Computed values

fluorite SrF2 (Fm-3m), (110) surface, 10.0 Å film; HSE06@PBE; calculated band gap: 7.48 eV
PtPdSi2 (P2_1/m, #11), neutral Pd_Si defect (site 2 of 2), biaxially strained by -3% in the (010) plane (ordered-cell indices), supercell of 32 atoms, chemical potentials of the pure elements; r²SCAN (remark: doubtful: it includes the strain energy of another functional's geometry); defect formation energy: 0.97 eV
ordered Pd3Zn0.5Hg0.5 (P-6m2, #187), neutral Zn_Pd defect (site 2 of 2), calculated in a cell of 24 atoms; GGA-PBE (remark: doubtful); density of states within about 0.4 eV of the Fermi level: 0.698 states/eV per atom
Ga5N2As3 (Cm, #8), neutral v_As defect (site 1 of 2), 30-atom supercell, referenced to the pure elements; WC (remark: doubtful: it includes the strain energy of another functional's geometry); defect formation energy: 1.61 eV
InGa2As2Sb (P3m1), (11-20) surface, 6.3 Å film; GGA-PBEsol; mean distance to the nearest neighbour: 2.522 Å; distance between the film's outermost nuclei: 4.878 Å; shortest distance between two atoms: 2.440 Å
LiGa3 (Pm-3m, #221), (111) facet, 9.3-Å-thick slab; GGA-PBE; work function: 3.98 eV
Hf3Zr2N5 (R-3m), Sc substituting for Zr, 25% Sc; revPBE; density of states within about 0.4 eV of the Fermi level: 0.290 states/eV per atom
CoNiAl2 (P4/mmm, #123), (110) facet, 4.0-Å-thick slab; GGA-PBEsol; density of states within about 0.2 eV of the Fermi level: 0.848 states/eV per atom
NiSi2 (P-3m1, #164), (11-20) facet, 5.7-Å-thick slab; GGA-PBE (remark: doubtful: it includes the strain energy of another functional's geometry); surface energy: 1.15 J/m2
NbVO4 (I4_1md, #109), (110) facet, 4.7-Å-thick slab; GGA-PBEsol; mean distance to the nearest neighbour: 1.851 Å; distance between the film's outermost nuclei: 4.450 Å; shortest distance between two atoms: 1.833 Å
Fe2PtNi (Pmmm, #47), (110) facet, 6.3-Å-thick slab; optB88-vdW; net moment: 1.69 μB/atom
wurtzite SiGe (P63mc), (11-20) surface, 7.8 Å film, hydrogen-capped; r²SCAN; electron affinity: 2.93 eV
WMoC (I-4m2), neutral W vacancy, 30-atom cell; r²SCAN; mean outward shift of the defect site's first shell of neighbours: -0.037 Å; largest shift of a host atom: 0.153 Å
CO2, (0001) thin film, ~8 Å thick, outermost O replaced by Se; PW91; electron affinity: 3.61 eV
In3GaAl2As2Sb4 (Cm, #8); MACE-MPA-0 (machine-learned potential); volume: 30.7 Å³/atom
PdSe2 (Pa-3), (001) surface, 6.2 Å film; optB86b-vdW (remark: doubtful: it includes the strain energy of another functional's geometry); surface energy: 0.53 J/m2